Computed values

With transition-state theory on RPBE//r²SCAN+rVV10, we obtain for the reaction C (second layer) + Si (top layer) → C (top layer) + Si (second layer) (direct exchange between the top two layers; the two bonded atoms swap places directly, with no adatom or vacancy to help) on Cl-covered Si(001)-2×1, strained by −3.0% in its plane (2.22 nm² cell) (remark: not checked against measurements) a log10 of the rate constant of crossing the barrier in s⁻¹ (400 °C) of -13.1, a log10 of the rate constant of crossing the barrier in s⁻¹ (600 °C) of -7.0, a log10 of the rate constant of crossing the barrier in s⁻¹ (800 °C) of -3.1 and a log10 of the rate constant of crossing the barrier in s⁻¹ (1000 °C) of -0.5.
With r²SCAN+rVV10, we obtain for Pca2₁ HfO2:N (3.12% anion-site substitution, 1.56% of O sites vacant for charge compensation) (stress-free, Hf32O61N2 cell, single domain, axis 1 the long one and 3 along the polarization as counted from fluorite) (remark: not checked against measurements) an elastic constant C11 of 412 GPa, an elastic constant C22 of 413 GPa, an elastic constant C33 of 417 GPa, an elastic constant C23 of 138 GPa, an elastic constant C13 of 123 GPa and an elastic constant C12 of 160 GPa.
Calculations on the gas-phase silylation Ru(EtCp)(dmpd) + SiH4 → Ru(SiH3)(dmpd) + EtCpH (EtCpH: 1-ethylcyclopentadiene, dmpd: 2,4-dimethylpentadienyl) with ωB97M-V//ωB97X-D3(BJ) yield a Eckart tunneling factor at the highest transition state (100 °C) of 1, a Eckart tunneling factor at the highest transition state (200 °C) of 1, a Eckart tunneling factor at the highest transition state (300 °C) of 1 and a Eckart tunneling factor at the highest transition state (400 °C) of 1.
Calculations on the gas-phase reaction cyclo[C(CH3)(SiCl3)CHCHCHCH] → cyclo[C(SiCl3)CHCHCHCH] + CH3 with a collision-limit estimate on ωB97M(2)//PBE0-D3(BJ) with Lindemann falloff (remark: not checked against measurements) yield a log10 of an upper bound on the rate constant in s⁻¹ (300 °C, in 100 Pa of N2) of -8.5.
With r²SCAN+rVV10, we obtain for hydroxylated anatase TiO2(001) with 4.7 × 10¹⁴ terminal OH cm⁻² and 1.6 × 10¹⁴ adsorbed HF cm⁻² (1.28 nm² cell) (remark: a rebuilt layer, which a real surface needn't reach) a number of broken back bonds in the cell of 1.
With PW6B95-D3(BJ)//ωB97X-D3(BJ), we obtain for the reactant complex of the gas-phase reaction HfCl4 + SiH(OSiH3)3 → Hf(Si(OSiH3)3)Cl3 + HCl (singlet; second reactant: a molecular model of a hydride; surface modeled: silica) (remark: not checked against measurements) an enthalpy at 298 K relative to the separated reactants of -78.1 kJ/mol.
Calculations on gaseous CHF2CH2 (name: 2,2-difluoroethyl radical) with ωB97M-V//ωB97X-D3(BJ) yield a F 2p share of the extra electron's orbital in the fragmented anion of 85 %, a C 2p share of the extra electron's orbital in the fragmented anion of 8 % and a root-mean-square radius of the extra electron's orbital in the fragmented anion of 1.3 Å.
With HSE06, we obtain for a vacancy of Ga next to interstitial H in zinc-blende GaAs (F-43m) (charge 0, spin 1, about Cs symmetry, nucleus: Ga with 4 As at 2.44 to 2.47 Å, 2.44 Å from the atom with the most spin, mean of 2 alike) (remark: the ground state is unsure; the isotropic part lacks core polarization) a principal ⁶⁹Ga hyperfine value (smallest in size) of -24.3 MHz, a principal ⁶⁹Ga hyperfine value (middle in size) of -28.7 MHz and a principal ⁶⁹Ga hyperfine value (largest in size) of -30.3 MHz.
With HSE06 on r²SCAN+rVV10 geometries, we obtain for Lu/Ta co-substituted HfO2 (monoclinic, P21/c) with cation fractions of 3.12% and 3.12%, respectively (stress-free, one quasi-random Hf30LuTaO64 cell) (remark: not checked against measurements) a highest filled level relative to the polar Pca21 phase's (aligned at the anions) of 0.03 eV and a lowest empty level relative to the polar Pca21 phase's (aligned at the anions) of -0.07 eV.
With ωB97M(2)//PBE0-D3(BJ), we obtain for the gas-phase reaction FeCpI(CO)2 → FeI(CO)2 + Cp (remark: not checked against measurements; far from the other functionals; a ground state's spin is unsure) a bond dissociation enthalpy at 298 K of 501.9 kJ/mol.
With r²SCAN with semicore states, we obtain for a Zn atom (bonded to 4 O at 1.97 to 2.06 Å) in amorphous InGaZnO4 generated with a cooling rate of 270 K/ps (defect-free, quenched sample 4) (remark: such values missed their lab check; a learned potential made the glass) a quadrupole coupling C_Q of ⁶⁷Zn of 17.9 MHz.
With PBEsol on rescaled r²SCAN geometries, we obtain for decohesion at a (111) layer of antimony atoms substituting for aluminum in Al (No. 225) (3.63 Sb per nm² or 1 per 4 primitive cells of the plane, neutral cell, cut between atomic planes 2.30 Å apart) (remark: not checked against measurements) a change in the rigid work of separation per Sb atom (from the pure crystal's) of -0.70 eV, a peak traction (in rigid separation, estimated at r2SCAN's peak opening) of 9.19 GPa and a relative change in the peak traction (from the pure crystal's, estimated at r2SCAN's peak opening) of -24.3 %.
Calculations on niobium incorporated on the silicon sublattice (Nb_Si) in beta-Si3N4 (net spin 0 μB at charge -3 and 1 μB at charge -4, in a metastable form at charge -3) with r2SCAN (remark: one charge is never the lowest (negative U); an unsure charge correction; such energies were too low in their lab check) yield a vertical photoionization energy (electron release from charge -4) of 1.36 eV and a vertical emission energy if radiative (hole capture at charge -4) of 3.63 eV.
With r2SCAN, we obtain for Ta impurity at the Sigma 11 (113) symmetric tilt boundary about [1-10] in fcc Ir (most stable site, one solute atom per 0.86 nm²) a shortest Ta-Ir distance from the solute of 2.73 Å, a Bader charge of the Ta solute of 1.77 e and a Voronoi volume of the Ta solute of 15.1 Å³.
Calculations on an O atom (bonded to 1 In and 2 Ga; 3.68 Å from the defect) at interstitial H (charge -1; as a hydroxyl; nearest metals In at 2.6 Å, In at 2.8 Å, Ga at 2.9 Å, Ga at 3.0 Å and Ga at 3.4 Å) in amorphous indium-gallium oxide (1:2 In:Ga) with LAK on r²SCAN geometries (remark: such values missed their lab check; a learned potential made the glass; metals trap two of the electrons, and in HSE06 such forms are almost never as stable as charge +1) yield a quadrupole coupling C_Q of ¹⁷O of 4.28 MHz.
Calculations on the α-PbO2-type polymorph of TiO2 with 2 substitutional Zr (Ti site) per 8 TiO2 units (one quasi-random cell, stress-free) with PBEsol (remark: the same calculation in r2SCAN+rVV10 missed its lab check; these methods wrongly put other TiO2 phases below rutile; the α-PbO2-type cell's phonons weren't tested) yield an energy relative to the rutile phase of -55.0 meV per formula unit.
With r²SCAN-D4//ωB97X-D3(BJ), we obtain for dissociative electron attachment to gas-phase TiCl3(OCH2CF3) producing TiCl3⁻ and OCH2CF3 (remark: not checked against measurements) a thermochemical threshold energy at 0 K of 2.29 eV.
Calculations on polar orthorhombic (Pca21) HfO2 with Al on 12.5% of the cation sites and compensating vacancies on 3.12% of the O sites, with the dopants filling adjacent cation planes in turn, normal to the polar phase's b axis (stress-free, Hf28Al4O62 cell, uniform polarization reversal with oxygen crossing the cation planes, through Pbcm) with r²SCAN+rVV10 (remark: this method missed its lab check; real films switch at far lower fields) yield an intrinsic coercive field from the path's steepest slope (forward) of 17.8 MV/cm and an intrinsic coercive field from the path's steepest slope (backward) of 27.9 MV/cm.
Calculations on F at the Σ3 (112)[1-10] symmetric tilt grain boundary (coherent twin) in bcc Mo (interstitial, 8.22 solute atoms per nm²) with r2SCAN (remark: the solute changed the boundary's structure) yield a shortest F-Mo distance of 2.17 Å, a shortest F-F distance of 2.73 Å, a Bader charge of the F solute of -0.79 e and an expansion normal to the boundary, relative to the clean one of 0.88 Å.
Calculations on the reaction [C2H3O2]* + Ru(dmbd)(CO)3 → [C2H3O2]Ru(dmbd)(CO)2* + CO (Ru(dmbd)(CO)3 = tricarbonyl(2,3-dimethylbutadiene)ruthenium) at a full inhibitor layer of acetic acid (bound by AcOH + OH* → C2H3O2* + H2O; 3.4 per nm²) on a-SiO2 slab with 4.1 surface OH per nm² (1.45 nm² cell, gas at 10 Pa) with transition-state theory on r²SCAN+rVV10 (remark: not checked against measurements; an unconfirmed saddle; one patch of a glass that a learned potential made; the slab has a lower form; with estimated vibrations) yield a log10 of the net rate per site in s⁻¹, ignoring competing reactions (150 °C) of -12.3, a log10 of the net rate per site in s⁻¹, ignoring competing reactions (250 °C) of -10.0 and a log10 of the net rate per site in s⁻¹, ignoring competing reactions (350 °C) of -8.5.
Calculations on the aqueous Ge(OH)3-SnH3 + HF reaction (Ge–Sn cleavage, GeSn cluster model) (3 further explicit waters, etchant at 1 mol/L, associative path) with PBE0-D3(BJ)/SMD//B3LYP-D4 (remark: this method missed its lab check; the vibrations don't confirm a saddle) yield a Gibbs energy of the second transition state relative to the separated reactants (Ge-Sn breaks, 25 °C) of 123.8 kJ/mol.
With ωB97M-V//ωB97X-D3(BJ), we obtain for the gas-phase dissociative electron attachment e⁻ + FeOF2 → FeF2⁻ + O (remark: not checked against measurements; unsure, as CCSD(T) disagrees; the double hybrid and the other functionals disagree) a thermochemical threshold energy at 0 K of 0.36 eV.
Calculations on Os on Zr's site in monoclinic ZrO2 (P21/c) (net spin 2 μB at charge +2 and 3 μB at charge +1) with HISS (remark: a lower electronic state was found; such values missed their lab check) yield a vertical emission energy if radiative (electron capture at charge +2) of 2.58 eV and a vertical photoionization energy (electron release from charge +1) of 5.88 eV.
With ωB97M-V//ωB97X-D3(BJ), we obtain for the gas-phase release of a singly charged chlorine cation from Al(SiH3)Cl2⁺ to form Al(SiH3)Cl (remark: not checked against measurements) a dissociation energy at 0 K of 8.49 eV.
Calculations on an O atom (of a hydroxyl; neighbours In at 2.16 Å (which has 6 O), In at 2.18 Å (5 O); H at 0.986 Å; 0.99 Å from the defect) at interstitial H (charge -1; as a hydroxyl; nearest metals In at 2.6 Å, In at 2.6 Å, Zn at 2.7 Å, In at 2.7 Å and In at 2.9 Å) in amorphous indium-zinc oxide (1:1 In:Zn) with r2SCAN (remark: not checked against measurements; a learned potential made the glass; it may ionize in a larger cell; metals trap two of the electrons, and in HSE06 such forms are almost never as stable as charge +1; without the cell's charged background, about 0.2 eV higher per unit of positive charge; with the core hole its sign may differ) yield an initial-state O 1s binding-energy shift (relative to its element's mean in the defect-free film) of 0.34 eV and an initial-state O 1s binding-energy shift (relative to the same atom without the defect) of -0.39 eV.
With HSE06 on r²SCAN geometries, we obtain for an O atom (bonded to 2 Ga and 2 Zn; 3.23 Å from the defect) at an O vacancy holding one H (charge -1; as H on metal; the missing O was bonded to 4 Zn; nearest metals Zn at 1.4 Å, Zn at 1.6 Å, Zn at 1.8 Å, Zn at 2.2 Å and Zn at 3.6 Å) in amorphous gallium-zinc oxide (1:5 Ga:Zn) (remark: such values missed their lab check; a learned potential made the glass; metals trap two of the electrons, and in HSE06 such forms are almost never as stable as charge +1) a quadrupole coupling C_Q of ¹⁷O of 2.39 MHz.
Calculations on B substituting for Ga at an extrinsic stacking fault (ESF) on (0001) in GaN (No. 186) (charge 0) with PBEsol on r²SCAN geometries (remark: not checked against measurements) yield a segregation energy (on the site nearest the fault plane, negative if bound) of -0.016 eV and a segregation energy (on the lowest site near the fault, negative if bound) of -0.023 eV.
With r2SCAN, we obtain for an O atom (bonded to 2 Ga and 1 Zn; 3.80 Å from the defect) at interstitial H (charge -1; as H on metal; nearest metals Ga at 1.5 Å, Ga at 2.7 Å, In at 2.8 Å, Ga at 3.0 Å and Ga at 3.0 Å) in a-InGaZnO (In:Ga:Zn = 1:2:1) (remark: not checked against measurements; a learned potential made the glass; usually not the lowest form at this charge; includes a lasting rearrangement of the glass; without the cell's charged background, about 0.2 eV higher per unit of positive charge; with the core hole its sign may differ) an initial-state O 1s binding-energy shift (relative to its element's mean in the defect-free film) of 0.19 eV and an initial-state O 1s binding-energy shift (relative to the same atom without the defect) of 0.04 eV.
With HSE06, we obtain for C_i diffusion in 3C-GaP (path: the lowest for long-range travel, charge 0) (remark: not checked against measurements) a lowest principal value of the saddle's elastic dipole less the ground state's orientation average (positive if it expands the crystal) of -7.5 eV, a middle principal value of the saddle's elastic dipole less the ground state's orientation average (positive if it expands the crystal) of 0.2 eV and a highest principal value of the saddle's elastic dipole less the ground state's orientation average (positive if it expands the crystal) of 6.9 eV.
With RPBE ΔSCF on r²SCAN+rVV10 geometries, we obtain for a C atom (in CO; bonded to O, and to Ru of the surface) of reacted Co(CO)3(NO) (split into C2CoNO3 (on Al and Ru) and CO (on Ru)) on clean RuAl(110) (coverage 1.00 per nm²) (remark: not checked against measurements; other products may be lower) a core-level C 1s binding-energy shift (relative to C bonded to O and Co in gaseous Co(CO)3(NO), after adding the adsorbate-free surface's work function) of -3.44 eV.
With DD-RSH-CAM, we obtain for boron incorporated on the germanium sublattice (B_Ge) in zinc-blende GeSi (remark: this method missed its lab check) a highest stable charge of 0.00 e and a lowest stable charge of -1 e.
With B2GP-PLYP-D3(BJ)//ωB97X-D3(BJ), we obtain for the electron-induced loss of a singly charged chlorine cation from gas-phase Sc(SiH3)Cl2 leaving neutral Sc(SiH3)Cl and 2 free electrons (remark: not checked against measurements) a thermochemical threshold energy at 0 K of 18.20 eV.